Task: estimate the DFT (r2SCAN) result for a NiAs-type ZrTe(20-21) slab in P6_3/mmc.
Answer: work function φ 3.57 eV

Task: estimate the DFT (r2SCAN) result for Ge2BSb in I-42d.
Answer: formation energy from the elements 0.18 eV/atom